With PBE0-D3(BJ)/SMD//B3LYP-D4, we obtain for the aqueous cleavage of the B-O bond of [B(OH)2F-OSiH3]⁻ (a cluster model of borosilicate glass) by water (helped by H3PO4) (dissociative mechanism, 3 additional explicit waters, etchant concentration 1 mol/L) (remark: this method missed its lab check) a G(reactant complex) − G(separated reactants) at 25 °C of -6.5 kJ mol⁻¹, a Gibbs energy of the first transition state relative to the separated reactants (B-O breaks, 25 °C) of 19.9 kJ/mol, a relative Gibbs free energy of the intermediate at 25 °C (bond broken and not replaced, separated reactants = 0) of -11.4 kJ mol⁻¹, a Gibbs energy of the B–O bond-forming transition state (TS2) at 25 °C measured from the reactants at infinite separation of 21.5 kJ mol⁻¹ and a Gibbs free energy change from the separated reactants to the product complex at 25 °C of -0.3 kJ mol⁻¹. Calculations on the aqueous cleavage of the Si-N bond of Si(NH2)2F-NHSiH3 (a cluster model of silicon nitride) by H3PO4 (3 further explicit waters, etchant at 1 mol/L, associative path) with PBE0-D3(BJ)/SMD//B3LYP-D4 (remark: this method missed its lab check) yield a G(reactant complex) − G(separated reactants) at 25 °C of -0.2 kJ mol⁻¹, a ΔG_TS1 relative to the sum of the isolated reactants (Si–O bond making, T = 25 °C) of 7.3 kJ mol⁻¹, a ΔG of the first intermediate (adduct) vs. separated reactants at 25 °C of -37.3 kJ mol⁻¹, a Gibbs free energy of TS2 (2 H transfers) relative to the separated reactants at 25 °C of -26.7 kJ mol⁻¹, a relative Gibbs energy of the adduct INT2 (25 °C, separated reactants as zero) of -59.9 kJ mol⁻¹ and a free-energy change at 25 °C on going from the isolated reactants to the third transition state (formation of the Si-O bond) of -31.2 kJ mol⁻¹. With PBE0-D3(BJ)/SMD//B3LYP-D4, we obtain for the aqueous oxidation of the Si-Si bond of SiF-Si across the dimer of a nine-atom cage cut from Si(100) and capped with H (a cluster model of silicon) by HO2⁻ (3 additional explicit water molecules, 1 M etchant, stepwise oxidation) (remark: this method missed its lab check) a G(reactant complex) − G(separated reactants) at 25 °C of 22.9 kJ mol⁻¹, a G_rel of the Si–O bond-forming, H-transfer transition state TS1 (25 °C, zero at separated reactants) of 40.0 kJ mol⁻¹, a ΔG of the first intermediate (adduct) vs. separated reactants at 25 °C of -13.1 kJ mol⁻¹, a ΔG(TS2, Si–Si cleavage) vs. separated reactants at 25 °C of -0.7 kJ mol⁻¹, a ΔG of the second intermediate vs. separated reactants (bond broken, new group bound to the center, 25 °C) of -17.1 kJ mol⁻¹ and a Gibbs energy of the third transition state relative to the separated reactants (Si-O forms, O-O breaks and 2 H transfers, 25 °C) of 24.8 kJ/mol. Calculations on the Ga-N bond-breaking step in wet etching of GaN (modeled by the GaCl2(H2O)-NH2 cluster) by liquid water (hydrolysis in pure water, 3 additional explicit water molecules) with LC-ωPBE-D3(BJ)/SMD//B3LYP-D4 (remark: this method missed its lab check; includes the metal's uptake of water; the metal may hold too few waters) yield a G(reactant complex) − G(separated reactants) at 25 °C of 15.5 kJ mol⁻¹, an activation free energy ΔG‡ for breaking the Ga-N bond at 25 °C (referenced to infinitely separated reactants) of 54.3 kJ mol⁻¹ and a Gibbs free energy change from the separated reactants to the product complex at 25 °C of 5.6 kJ mol⁻¹. With LC-ωPBE-D3(BJ)/SMD//B3LYP-D4, we obtain for Si-H bond cleavage in SiH2(GeH3)-H (a cluster model of SiGe) by F⁻ in aqueous solution (3 extra explicit H2O, [etchant] = 1 M, associative pathway) (remark: this method missed its lab check) a G(reactant complex) − G(separated reactants) at 25 °C of 34.6 kJ mol⁻¹, a ΔG_TS1 relative to the sum of the isolated reactants (Si–F bond making, T = 25 °C) of 63.8 kJ mol⁻¹, a ΔG(INT) vs. separated reactants (adduct, 25 °C) of 57.9 kJ mol⁻¹, a G_rel of the second TS (Si–H bond rupture with H transfer, 25 °C, zero at the isolated reactants) of 120.2 kJ mol⁻¹ and a Gibbs free energy change from the separated reactants to the product complex at 25 °C of -5.4 kJ mol⁻¹. Calculations on HF2⁻-induced Si–Si bond breaking in water at a SiH-Si vertex of the H-passivated Si10 cage mimicking Si(111) (3 extra explicit H2O, [etchant] = 1 M, associative pathway) with ωB97M-V/C-PCM//B3LYP-D4 (remark: this method missed its lab check) yield a G(reactant complex) − G(separated reactants) at 25 °C of 38.8 kJ mol⁻¹, a Gibbs energy change at 25 °C on going from the separated reactants to transition state 1 (Si-F formation accompanied by 2 H transfers) of 75.0 kJ mol⁻¹, a ΔG(INT) vs. separated reactants (adduct, 25 °C) of 64.0 kJ mol⁻¹, a Gibbs free energy of TS2 (Si–Si cleavage and H transfer) relative to the separated reactants at 25 °C of 118.5 kJ mol⁻¹ and a Gibbs free energy change from the separated reactants to the product complex at 25 °C of -35.2 kJ mol⁻¹. With r2SCAN-D4/SMD//B3LYP-D4, we obtain for the aqueous cleavage of the Si-Si bond of Si(SiH3)F2-SiH3 (a cluster model of silicon) by water (helped by ethylenediamine) (3 further explicit waters, etchant at 1 mol/L, associative path) (remark: this method missed its lab check) a G(reactant complex) − G(separated reactants) at 25 °C of 22.2 kJ mol⁻¹, a G_rel of the Si–O bond-forming, H-transfer transition state TS1 (25 °C, zero at separated reactants) of 19.8 kJ mol⁻¹, a ΔG of the first intermediate (adduct) vs. separated reactants at 25 °C of -35.8 kJ mol⁻¹, a relative Gibbs energy of the adduct INT2 (25 °C, separated reactants as zero) of -17.3 kJ mol⁻¹, a Gibbs energy of the third transition state relative to the separated reactants (Si-Si breaks, 25 °C) of -0.5 kJ/mol and a Gibbs free energy change ΔG from the free reactants to the 3rd intermediate (bond broken, central atom bearing a new group) at 25 °C of -17.0 kJ mol⁻¹. Calculations on the aqueous cleavage of the In-O bond of In(OH)2(H2O)-OSn(OH)3 (a cluster model of an oxide of In, Ga, Zn or Sn, such as IGZO or ITO) by water (hydrolysis in pure water, 3 additional explicit water molecules) with PBE0-D3(BJ)/SMD//B3LYP-D4 (remark: this method missed its lab check; includes the metal's uptake of water; the metal may hold too few waters; forms with a further bridge, which can be much lower, were left out) yield a G(reactant complex) − G(separated reactants) at 25 °C of -64.0 kJ mol⁻¹, an activation free energy ΔG‡ for breaking the In-O bond at 25 °C (referenced to infinitely separated reactants) of -34.4 kJ mol⁻¹ and a Gibbs free energy change from the separated reactants to the product complex at 25 °C of -40.8 kJ mol⁻¹. Calculations on the aqueous oxidation of the Ge-Si bond of GeH2(SiH3)-SiH3 (a cluster model of SiGe) by HO2⁻ (2 further explicit waters, etchant at 1 mol/L, multistep oxidation) with PBE0-D3(BJ)/SMD//B3LYP-D4 (remark: this method missed its lab check) yield a G(reactant complex) − G(separated reactants) at 25 °C of 30.1 kJ mol⁻¹, a ΔG (separated reactants → intermediate, bond uncleaved, T = 25 °C) of 18.3 kJ mol⁻¹, a Gibbs energy of the second transition state relative to the separated reactants (Ge-O forms, Ge-Si breaks and O-O breaks, 25 °C) of 42.5 kJ/mol and a Gibbs free energy change from the separated reactants to the product complex at 25 °C of -394.5 kJ mol⁻¹. Calculations on the aqueous cleavage of the Si-N bond of Si(NH2)3-NH2 (a cluster model of silicon nitride) by H3PO4 (3 further explicit waters, etchant at 1 mol/L, associative path) with PBE0-D3(BJ)/SMD//B3LYP-D4 (remark: this method missed its lab check) yield a G(reactant complex) − G(separated reactants) at 25 °C of -28.3 kJ mol⁻¹, a G_rel of the Si–O bond-forming, H-transfer transition state TS1 (25 °C, zero at separated reactants) of -4.7 kJ mol⁻¹, a ΔG of the first intermediate (adduct) vs. separated reactants at 25 °C of -90.5 kJ mol⁻¹, a relative Gibbs energy of the adduct INT2 (25 °C, separated reactants as zero) of -90.2 kJ mol⁻¹, a Gibbs free energy of TS2 (2 H transfers) relative to the separated reactants at 25 °C of -66.1 kJ mol⁻¹ and a free energy of adduct intermediate IM3 with respect to the isolated reactants at 25 °C of -73.6 kJ mol⁻¹. Calculations on the aqueous-phase Ge–Ge cleavage reaction of Ge(GeH3)3-GeH3 (a cluster model for Ge) with F⁻ (with 3 extra water molecules treated explicitly, 1 mol L⁻¹ etchant, direct pathway involving no adduct) with ωB97M-V/C-PCM//B3LYP-D4 (remark: this method missed its lab check) yield a G(reactant complex) − G(separated reactants) at 25 °C of 50.0 kJ mol⁻¹, a Gibbs energy with respect to the infinitely separated reactants of the intermediate with the bond cleaved and a new group attached to the centre at 25 °C of 140.5 kJ mol⁻¹, a free energy of the Ge–O bond-forming/H-transfer transition state TS2 at 25 °C relative to the reactants at infinite separation of 164.6 kJ mol⁻¹ and a Gibbs free energy change from the separated reactants to the product complex at 25 °C of 82.4 kJ mol⁻¹. With ωB97M-V/SMD//B3LYP-D4, we obtain for H3PO4-assisted hydrolysis of the Si–N bond in the silicon nitride cluster model Si(NH2)3-NHSiF3 in aqueous solution (3 extra explicit H2O, [etchant] = 1 M, associative pathway) (remark: this method missed its lab check) a G(reactant complex) − G(separated reactants) at 25 °C of -0.2 kJ mol⁻¹, a ΔG_TS1 relative to the sum of the isolated reactants (Si–O bond making, T = 25 °C) of 14.3 kJ mol⁻¹, a ΔG of the first intermediate (adduct) vs. separated reactants at 25 °C of -4.8 kJ mol⁻¹, a relative Gibbs energy of the adduct INT2 (25 °C, separated reactants as zero) of -2.7 kJ mol⁻¹, a free energy of adduct intermediate IM3 with respect to the isolated reactants at 25 °C of -45.4 kJ mol⁻¹ and a G_rel of the 4th intermediate (adduct, 25 °C, separated reactants as reference) of 2.6 kJ mol⁻¹. With ωB97M-V/SMD//B3LYP-D4, we obtain for the wet-etch step in which HF in water breaks the Ge-Sn bond of the GeSn cluster model GeH2(OH)-SnH3 (3 extra explicit H2O, [etchant] = 1 M, associative pathway) (remark: this method missed its lab check) a G(reactant complex) − G(separated reactants) at 25 °C of 16.9 kJ mol⁻¹, a Gibbs energy change at 25 °C on going from the separated reactants to transition state 1 (Ge-F formation accompanied by 4 H transfers) of 65.2 kJ mol⁻¹, a ΔG of the first intermediate (adduct) vs. separated reactants at 25 °C of 7.2 kJ mol⁻¹, a free energy of the second transition state (Ge–Sn bond breaking and hydrogen transfer) with respect to the isolated reactants at 25 °C of 108.4 kJ mol⁻¹, a ΔG of the second intermediate vs. separated reactants (bond broken, new group bound to the center, 25 °C) of 105.9 kJ mol⁻¹ and a relative Gibbs energy of the third transition state (hydrogen transfer, 25 °C, separated reactants = 0) of 114.6 kJ mol⁻¹. With DLPNO-CCSD(T)/CBS//B3LYP-D4 plus ωB97M-V/SMD solvation, we obtain for the aqueous-phase oxidation of Si(OH)2F-SiH3 (a model cluster for silicon) by HO2⁻ at the Si-Si bond (3 additional explicit water molecules, 1 M etchant, stepwise oxidation) (remark: this method missed its lab check) a G(reactant complex) − G(separated reactants) at 25 °C of -24.6 kJ mol⁻¹, a ΔG_TS1 relative to the sum of the isolated reactants (Si–O bond making, T = 25 °C) of 4.9 kJ mol⁻¹, a ΔG(INT) vs. separated reactants (adduct, 25 °C) of -27.1 kJ mol⁻¹, a second transition-state free energy at 25 °C for silicon–oxygen bond formation with hydrogen transfer and cleavage of the Si–Si and O–O bonds, referenced to infinitely separated reactants of -1.5 kJ mol⁻¹ and a Gibbs free energy change from the separated reactants to the product complex at 25 °C of -575.9 kJ mol⁻¹. Calculations on the aqueous cleavage of the Ga-O bond of Ga(OH)2(H2O)-OSn(OH)3 (a cluster model of an oxide of In, Ga, Zn or Sn, such as IGZO or ITO) by acid hydrolysis with H3O⁺ (hydrolytic pathway, 1 M etchant, 3 added explicit waters) with r2SCAN-D4/SMD//B3LYP-D4 (remark: this method missed its lab check; includes the metal's uptake of water; the metal may hold too few waters; forms with a further bridge, which can be much lower, were left out) yield a G(reactant complex) − G(separated reactants) at 25 °C of -71.6 kJ mol⁻¹, an activation free energy ΔG‡ for breaking the Ga-O bond at 25 °C (referenced to infinitely separated reactants) of -24.2 kJ mol⁻¹ and a Gibbs free energy change from the separated reactants to the product complex at 25 °C of -48.9 kJ mol⁻¹. Calculations on Si–N bond rupture upon HF attack on the silicon nitride model compound Si(NHSiH3)F2-NHSiH3 in aqueous media (3 extra explicit H2O, [etchant] = 1 M, associative pathway) with PBE0-D3(BJ)/SMD//B3LYP-D4 (remark: this method missed its lab check) yield a G(reactant complex) − G(separated reactants) at 25 °C of 26.9 kJ mol⁻¹, a Gibbs energy change at 25 °C on going from the separated reactants to transition state 1 (Si-F formation accompanied by 2 H transfers) of 42.9 kJ mol⁻¹, a ΔG of the first intermediate (adduct) vs. separated reactants at 25 °C of 18.5 kJ mol⁻¹, a relative Gibbs energy of the adduct INT2 (25 °C, separated reactants as zero) of -9.2 kJ mol⁻¹ and a Gibbs free energy change from the separated reactants to the product complex at 25 °C of -36.8 kJ mol⁻¹. Calculations on hydrolytic cleavage of the germanium–silicon bond of the SiGe model compound GeH2(SiH3)-SiH3 by H3O⁺ in aqueous acid (with 3 extra water molecules treated explicitly, 1 mol L⁻¹ etchant, direct pathway involving no adduct) with r2SCAN-D4/SMD//B3LYP-D4 (remark: this method missed its lab check) yield a G(reactant complex) − G(separated reactants) at 25 °C of 36.6 kJ mol⁻¹, a Gibbs energy of activation Δ‡G with respect to the separate reactants (Ge-O forms as Ge-Si breaks, transfer of 2 H, T = 25 °C) of 190.6 kJ mol⁻¹ and a Gibbs free energy change from the separated reactants to the product complex at 25 °C of 43.1 kJ mol⁻¹. Calculations on Si-Ge bond breaking by OH⁻(aq) in SiGe modeled as a SiH(GeH3)2-GeH3 cluster (3 extra explicit H2O, [etchant] = 1 M, associative pathway) with LC-ωPBE-D3(BJ)/SMD//B3LYP-D4 (remark: this method missed its lab check) yield a G(reactant complex) − G(separated reactants) at 25 °C of 33.8 kJ mol⁻¹, a ΔG_TS1 relative to the sum of the isolated reactants (Si–O bond making, T = 25 °C) of 63.4 kJ mol⁻¹, a ΔG of the first intermediate (adduct) vs. separated reactants at 25 °C of 45.0 kJ mol⁻¹, a ΔG of the second intermediate vs. separated reactants (bond broken, new group bound to the center, 25 °C) of 46.7 kJ mol⁻¹, a relative Gibbs energy of the third transition state (hydrogen transfer, 25 °C, separated reactants = 0) of 46.3 kJ mol⁻¹ and a Gibbs free energy change from the separated reactants to the product complex at 25 °C of -32.2 kJ mol⁻¹. Calculations on Si-H bond cleavage in Si(GeH3)3-H (a cluster model of SiGe) by F⁻ in aqueous solution (3 extra explicit H2O, [etchant] = 1 M, associative pathway) with r2SCAN-D4/SMD//B3LYP-D4 (remark: this method missed its lab check) yield a G(reactant complex) − G(separated reactants) at 25 °C of 30.1 kJ mol⁻¹, a ΔG_TS1 relative to the sum of the isolated reactants (Si–F bond making, T = 25 °C) of 71.8 kJ mol⁻¹, a ΔG(INT) vs. separated reactants (adduct, 25 °C) of 53.0 kJ mol⁻¹, a G_rel of the second TS (Si–H bond rupture with H transfer, 25 °C, zero at the isolated reactants) of 110.7 kJ mol⁻¹ and a Gibbs free energy change from the separated reactants to the product complex at 25 °C of -6.4 kJ mol⁻¹. Calculations on the Si-C bond-breaking step in wet etching of low-k OSG (modeled by the SiF3-CH3 cluster) by HF plus H3O⁺ in water (explicit solvation by 3 extra waters, 1 molar etchant in preassociated form, associative channel) with ωB97M-V/C-PCM//B3LYP-D4 (remark: this method missed its lab check) yield a G(reactant complex) − G(separated reactants) at 25 °C of 42.7 kJ mol⁻¹, a ΔG_TS1 relative to the sum of the isolated reactants (Si–F bond making, T = 25 °C) of 67.3 kJ mol⁻¹, a ΔG(INT) vs. separated reactants (adduct, 25 °C) of 64.3 kJ mol⁻¹, a Gibbs energy of the second transition state relative to the separated reactants (Si-O forms, Si-C breaks and H transfer, 25 °C) of 165.1 kJ/mol and a Gibbs free energy change from the separated reactants to the product complex at 25 °C of -26.1 kJ mol⁻¹. With r2SCAN-D4/SMD//B3LYP-D4, we obtain for Ge-Ge bond cleavage by HF in the germanium cluster model Ge(GeH3)3-GeH3 in water (with 3 extra water molecules treated explicitly, 1 mol L⁻¹ etchant, direct pathway involving no adduct) (remark: this method missed its lab check) a G(reactant complex) − G(separated reactants) at 25 °C of 27.3 kJ mol⁻¹, a ΔG(separated reactants → TS, 25 °C) for concerted Ge–F formation, Ge–Ge cleavage and 4 H transfers of 171.6 kJ mol⁻¹ and a Gibbs free energy change from the separated reactants to the product complex at 25 °C of 53.5 kJ mol⁻¹. Calculations on the aqueous cleavage of the Si-O bond of Si(OH)3-OSn(OH)3 (a cluster model of a silicate of Sn) by OH⁻ (3 further explicit waters, etchant at 1 mol/L, associative path) with ωB97M-V/SMD//B3LYP-D4 (remark: this method missed its lab check; includes the metal's uptake of water; the metal may hold too few waters; forms with a further bridge, which can be much lower, were left out) yield a G(reactant complex) − G(separated reactants) at 25 °C of -83.8 kJ mol⁻¹, a Gibbs energy change at 25 °C on going from the separated reactants to transition state 1 (Si-O formation accompanied by 2 H transfers) of 15.0 kJ mol⁻¹, a ΔG(INT) vs. separated reactants (adduct, 25 °C) of -39.2 kJ mol⁻¹, a relative free energy of TS2 at 25 °C (Si-O cleavage, separated reactants taken as zero) of -34.0 kJ mol⁻¹ and a Gibbs free energy change from the separated reactants to the product complex at 25 °C of -79.2 kJ mol⁻¹. Calculations on Si-H bond cleavage in SiH(GeH3)F-H (SiGe cluster model) by aqueous OH⁻ (3 extra explicit H2O, [etchant] = 1 M, associative pathway) with ωB97M-V/SMD//B3LYP-D4 (remark: this method missed its lab check) yield a G(reactant complex) − G(separated reactants) at 25 °C of 33.5 kJ mol⁻¹, a ΔG of the first intermediate (adduct) vs. separated reactants at 25 °C of -24.3 kJ mol⁻¹, a ΔG of the second intermediate vs. separated reactants (bond broken, new group bound to the center, 25 °C) of 12.6 kJ mol⁻¹ and a Gibbs free energy change from the separated reactants to the product complex at 25 °C of -99.3 kJ mol⁻¹. With DLPNO-CCSD(T)/CBS//B3LYP-D4 plus ωB97M-V/SMD solvation, we obtain for the aqueous cleavage of the Si-C bond of Si(OH)3-C≡CH (a cluster model of a low-k film, as made or after a plasma) by HF (3 further explicit waters, etchant at 1 mol/L, associative path) (remark: this method missed its lab check) a G(reactant complex) − G(separated reactants) at 25 °C of 20.7 kJ mol⁻¹, a Gibbs energy change at 25 °C on going from the separated reactants to transition state 1 (Si-F formation accompanied by 2 H transfers) of 65.5 kJ mol⁻¹, a ΔG(INT) vs. separated reactants (adduct, 25 °C) of 40.4 kJ mol⁻¹, a ΔG(TS2) vs. separated reactants (Si–C scission, 2 H transfers, 25 °C) of 91.7 kJ mol⁻¹ and a Gibbs free energy change from the separated reactants to the product complex at 25 °C of -69.5 kJ mol⁻¹. Calculations on the aqueous cleavage of the Ge-H bond of GeH(GeH3)2-H (a cluster model of germanium) by OH⁻ with N(CH3)4⁺ (3 further explicit waters, etchant at 1 mol/L, its parts already together, direct path with no adduct) with r2SCAN-D4/SMD//B3LYP-D4 (remark: this method missed its lab check) yield a G(reactant complex) − G(separated reactants) at 25 °C of 23.1 kJ mol⁻¹, a Gibbs energy with respect to the infinitely separated reactants of the intermediate with the bond cleaved and a new group attached to the centre at 25 °C of 105.7 kJ mol⁻¹ and a Gibbs free energy change from the separated reactants to the product complex at 25 °C of 7.3 kJ mol⁻¹. With PBE0-D3(BJ)/SMD//B3LYP-D4, we obtain for the wet-etch step in which H3PO4 in water breaks the Zr-O bond of the ZrO2 cluster model Zr(OH)3-OZr(OH)3 (3 additional explicit H₂O, etchant at 1 mol L⁻¹, path starting with binding of the new group at the metal center) (remark: this method missed its lab check; includes the metal's uptake of water; the metal may hold too few waters; forms with a further bridge, which can be much lower, were left out) a G(reactant complex) − G(separated reactants) at 25 °C of -72.5 kJ mol⁻¹, a ΔG_TS1 relative to the sum of the isolated reactants (Zr–O bond making, T = 25 °C) of -63.5 kJ mol⁻¹, a relative Gibbs energy of intermediate 1 (bond intact, new group other than H2O on the metal center, 25 °C, separated reactants = 0) of -99.0 kJ mol⁻¹, a Gibbs energy of the Zr–O bond-forming transition state (TS2) at 25 °C measured from the reactants at infinite separation of -69.8 kJ mol⁻¹, a ΔG of the second intermediate vs. separated reactants (bond intact, new ligand other than H2O on the metal, 25 °C) of -103.5 kJ mol⁻¹ and a ΔG‡ of TS3 (step with 2 H transfers) with respect to the separated reactants at 25 °C of -62.4 kJ mol⁻¹. Calculations on hydrolytic cleavage of the silicon–nitrogen bond of the SiBN model compound Si(NH2)3-NHBH2 by H3O⁺ in aqueous acid (3 extra explicit H2O, [etchant] = 1 M, associative pathway) with LC-ωPBE-D3(BJ)/SMD//B3LYP-D4 (remark: this method missed its lab check) yield a G(reactant complex) − G(separated reactants) at 25 °C of -20.4 kJ mol⁻¹, a ΔG_TS1 relative to the sum of the isolated reactants (Si–O bond making, T = 25 °C) of 0.1 kJ mol⁻¹, a ΔG of the first intermediate (adduct) vs. separated reactants at 25 °C of -30.5 kJ mol⁻¹, a Gibbs free energy of TS2 (3 H transfers) relative to the separated reactants at 25 °C of -7.7 kJ mol⁻¹, a relative Gibbs energy of the adduct INT2 (25 °C, separated reactants as zero) of -81.5 kJ mol⁻¹ and a ΔG(separated reactants → TS3, 25 °C) for Si–O formation coupled with 2 H transfers of -24.4 kJ mol⁻¹. Calculations on Si–N bond rupture upon HF attack on the silicon nitride model compound SiF3-NHSi(OH)3 in aqueous media (3 extra explicit H2O, [etchant] = 1 M, associative pathway) with ωB97M-V/C-PCM//B3LYP-D4 (remark: this method missed its lab check) yield a G(reactant complex) − G(separated reactants) at 25 °C of 23.7 kJ mol⁻¹, a G_rel of the Si–F bond-forming, H-transfer transition state TS1 (25 °C, zero at separated reactants) of 34.5 kJ mol⁻¹, a ΔG of the first intermediate (adduct) vs. separated reactants at 25 °C of 5.9 kJ mol⁻¹, a relative Gibbs energy of TS2 (hydrogen transfer, 25 °C, separated reactants as zero) of 13.9 kJ mol⁻¹, a relative Gibbs energy of the adduct INT2 (25 °C, separated reactants as zero) of -22.0 kJ mol⁻¹ and a free-energy change at 25 °C on going from the isolated reactants to the third transition state (formation of the Si-O bond) of -15.0 kJ mol⁻¹. Calculations on aqueous-phase oxidation by the HO2⁻ anion of the Ge–H bond in SiGe modeled as a Ge(SiH3)2(OH)–H cluster (3 additional explicit water molecules, 1 M etchant, stepwise oxidation) with r2SCAN-D4/SMD//B3LYP-D4 (remark: this method missed its lab check) yield a G(reactant complex) − G(separated reactants) at 25 °C of 17.8 kJ mol⁻¹, a ΔG(INT) vs. separated reactants (adduct, 25 °C) of 15.0 kJ mol⁻¹, a Gibbs free energy of TS2 (H–O bond formation, Ge–H and O–O bond cleavage) relative to the separated reactants at 25 °C of 72.1 kJ mol⁻¹ and a Gibbs free energy change from the separated reactants to the product complex at 25 °C of -362.3 kJ mol⁻¹. With PBE0-D3(BJ)/SMD//B3LYP-D4, we obtain for the aqueous cleavage of the Zr-O bond of Zr(OH)3-OZr(OH)3 (a cluster model of ZrO2) by Cl⁻ (3 further explicit waters, etchant at 1 mol/L, a path on which the metal first binds the new group) (remark: this method missed its lab check; includes the metal's uptake of water; the metal may hold too few waters; forms with a further bridge, which can be much lower, were left out) a G(reactant complex) − G(separated reactants) at 25 °C of -42.3 kJ mol⁻¹, a ΔG_TS1 relative to the sum of the isolated reactants (Zr–Cl bond making, T = 25 °C) of -21.1 kJ mol⁻¹, a free energy at 25 °C of the intermediate with the bond unbroken and a new non-aqua ligand on the metal centre, relative to the isolated reactants of -48.1 kJ mol⁻¹, a relative free energy of TS2 at 25 °C (Zr-O cleavage, separated reactants taken as zero) of -3.3 kJ mol⁻¹ and a Gibbs free energy change from the separated reactants to the product complex at 25 °C of -12.5 kJ mol⁻¹. Calculations on the oxidation of the Si–Ge bond in the SiGe cluster model SiH2(OH)-Ge(SiH3)3 by H2O2 in aqueous solution (3 additional explicit water molecules, 1 M etchant, stepwise oxidation) with ωB97M-V/SMD//B3LYP-D4 (remark: this method missed its lab check) yield a G(reactant complex) − G(separated reactants) at 25 °C of 22.9 kJ mol⁻¹, a ΔG of the first intermediate (adduct) vs. separated reactants at 25 °C of 75.4 kJ mol⁻¹, a relative Gibbs energy of the adduct INT2 (25 °C, separated reactants as zero) of 34.7 kJ mol⁻¹, a Gibbs energy of the third transition state relative to the separated reactants (Ge-O forms, Si-Ge breaks, O-O breaks and 2 H transfers, 25 °C) of 93.6 kJ/mol and a Gibbs free energy change from the separated reactants to the product complex at 25 °C of -414.6 kJ mol⁻¹. With r2SCAN-D4/SMD//B3LYP-D4, we obtain for the aqueous cleavage of the Si-Si bond of SiH(OSiH3)2-SiH3 (a cluster model of silicon's native oxide) by F⁻ (3 extra explicit H2O, [etchant] = 1 M, associative pathway) (remark: this method missed its lab check) a G(reactant complex) − G(separated reactants) at 25 °C of 29.8 kJ mol⁻¹, a ΔG_TS1 relative to the sum of the isolated reactants (Si–F bond making, T = 25 °C) of 38.2 kJ mol⁻¹, a ΔG of the first intermediate (adduct) vs. separated reactants at 25 °C of 22.3 kJ mol⁻¹, a ΔG of the second intermediate vs. separated reactants (bond broken, new group bound to the center, 25 °C) of 41.3 kJ mol⁻¹, a free-energy change at 25 °C on going from the isolated reactants to the third transition state (formation of the Si-O bond) of 50.3 kJ mol⁻¹ and a Gibbs free energy change ΔG from the free reactants to the 3rd intermediate (bond broken, central atom bearing a new group) at 25 °C of 47.2 kJ mol⁻¹.